DFT results

Compound  System  Method  Remark  Result
AlN:P (wurtzite, 2.08% of anion sites substituted)  Al48PN47 cell at its equilibrium lattice parameters  DFT-HSE06  -  ε⊥^S (static, E ⊥ c) 7.88; static dielectric constant along c at fixed strain 9.41
clean Si-Co-Si trilayer-terminated CoSi2(111)  C atom (bonded to 3 H and C; one of 6 alike) of intact adsorbed SiH2(NHtBu)2, at a coverage of 0.91/nm²  RPBE ΔSCF on r2SCAN+rVV10 geometries  not checked against measurements; at best metastable, as a reacted form is lower  core-level C 1s binding-energy shift (relative to C bonded to 3 H and C in gaseous SiH2(NHtBu)2, after adding the adsorbate-free surface's work function) -0.50 eV
hexagonal GeO2  point defect V_Ge, charge -1, spin 1/2, about C1 symmetry, nucleus: Ge with 4 O at 1.73 to 1.74 Å, 4.42 Å from the atom with the most spin  DD-PBE0 on HSE06 geometries  this charge is never the stable one; the sign means little, as η is near 1  e²qQ/h of ⁷³Ge 8.27 MHz
the Al adatom on Al-terminated Os2Al3-type Ru2Al3(001)  ideal cut, lowest-energy termination  PBEsol + transition-state theory with r2SCAN vibrations  the same calculation in r2SCAN missed its lab check on pure metals' adatoms; uses lower magnetic states in which it wasn't relaxed  log10 D_defect (cm²/s) at 300 °C -5.4; log₁₀ δD (surface mass transport, cm³/s, 100 °C, stoichiometric) -39.1; log₁₀ δD (surface mass transport, cm³/s, 300 °C, stoichiometric) -28.6; log₁₀ δD (surface mass transport, cm³/s, 400 °C, stoichiometric) -25.7
gas-phase reaction As(nPr)3 → AsH(nPr)2 + propene  -  transition-state theory on ωB97M(2)//PBE0-D3(BJ)  not checked against measurements  decadic logarithm of k∞ in s⁻¹ at a temperature of 200 °C -17.1; decadic logarithm of k∞ in s⁻¹ at a temperature of 300 °C -11.6; decadic logarithm of k∞ in s⁻¹ at a temperature of 400 °C -7.8
wurtzite ZnO with Sr on 8.33% of the cation sites  stress-free, one quasi-random Zn44Sr4O48 cell  DFT-r2SCAN  not checked against measurements  ε⊥^S (static, E ⊥ c) 8.96; static dielectric constant along c at fixed strain 9.94
a-InGaZnO (In:Ga:Zn = 4:1:1)  O atom (bonded to 3 In; to 4 In without the defect; 2.56 Å from the defect) at an O vacancy holding one H (charge -1; as H on metal; the missing O was bonded to 3 In and 1 Ga; nearest metals In at 2.2 Å, In at 2.2 Å, Ga at 2.6 Å, In at 2.9 Å and In at 3.0 Å)  HSE06 on r2SCAN geometries  such values missed their lab check; a learned potential made the glass; metals trap two of the electrons, and in HSE06 such forms are almost never as stable as charge +1; includes a lasting rearrangement of the glass  ¹⁷O quadrupolar coupling constant C_Q 3.68 MHz
antiphase boundary on (1 1 1) with displacement vector 1/2[1 -1 0] in L12 Al3Sc  -  RPBE  not checked against measurements  antiphase boundary energy 0.486 J/m²